Calculated properties

DD-RSH-CAM with spin-orbit coupling predicts that GeSi2O6 (C2/c, No. 15) has a calculated energy gap of 9.83 eV.